Simulation summary

gas-phase dissociative electron attachment e⁻ + In(hfac) → In⁻ + hfac, hfac: hexafluoroacetylacetonato; B2GP-PLYP-D3(BJ)//ωB97X-D3(BJ) (remark: not checked against measurements; an atom's spin-orbit lowering may be too small); thermochemical threshold energy at 0 K: 4.27 eV
gas-phase dissociative ionization e⁻ + SnCl2(OiPr) → SnCl(OiPr) + Cl⁺ + 2 e⁻; ωB97M-V//ωB97X-D3(BJ) (remark: not checked against measurements); thermochemical threshold energy at 0 K: 14.80 eV
I⁺ fragment ion production via e⁻ + FeI(CO)2 → Fe(CO)2 + I⁺ + 2e⁻ in the gas phase; PBE0-D3(BJ)//ωB97X-D3(BJ) (remark: not checked against measurements; the double hybrid and the other functionals disagree; includes a large, rough spin-orbit shift); thermochemical threshold energy at 0 K: 13.45 eV
the gas-phase dissociative ionization e⁻ + AlCl2(NH3) → AlCl(NH3) + Cl⁺ + 2 e⁻; PBE0-D3(BJ)//ωB97X-D3(BJ) (remark: not checked against measurements); thermochemical threshold energy at 0 K: 16.77 eV
the gas-phase ion-pair formation e⁻ + Sn(tBu)(NMe2)2 → Sn(NMe2)2⁻ + tBu⁺ + e⁻; ωB97M-V//ωB97X-D3(BJ) (remark: not checked against measurements); thermochemical threshold energy at 0 K: 6.74 eV
the gas-phase dissociative ionization e⁻ + In(OH)3 → In(OH)2 + OH⁺ + 2 e⁻; r²SCAN-D4//ωB97X-D3(BJ) (remark: not checked against measurements); thermochemical threshold energy at 0 K: 16.31 eV
reaction SiO(OH)(g) + e⁻ → SiO⁺(g) + OH(g) + 2e⁻; CCSD(T)//ωB97X-D3(BJ) (remark: not checked against measurements); thermochemical threshold energy at 0 K: 14.11 eV
the gas-phase dissociative ionization e⁻ + HfHCl3 → HfHCl2 + Cl⁺ + 2 e⁻; CCSD(T)//ωB97X-D3(BJ) (remark: not checked against measurements); thermochemical threshold energy at 0 K: 18.29 eV
RhCl2⁻ formation by electron attachment to gas-phase RhFCl2 with loss of a neutral fluorine atom; CCSD(T)//ωB97X-D3(BJ) (remark: not checked against measurements); thermochemical threshold energy at 0 K: -0.48 eV
reaction Pt(CO)2(OH2)(g) + e⁻ → Pt(CO)(OH2)⁺(g) + CO(g) + 2e⁻; r²SCAN-D4//ωB97X-D3(BJ) (remark: not checked against measurements); thermochemical threshold energy at 0 K: 9.56 eV
gas-phase dissociative ionization e⁻ + Si(nPr) → Si⁺ + nPr + 2 e⁻; PBE0-D3(BJ)//ωB97X-D3(BJ) (remark: not checked against measurements); thermochemical threshold energy at 0 K: 11.00 eV
the gas-phase ion-pair formation e⁻ + S2Cl2 → SSCl⁺ + Cl⁻ + e⁻, parent molecule: disulfur dichloride; PBE0-D3(BJ)//ωB97X-D3(BJ) (remark: not checked against measurements); thermochemical threshold energy at 0 K: 7.86 eV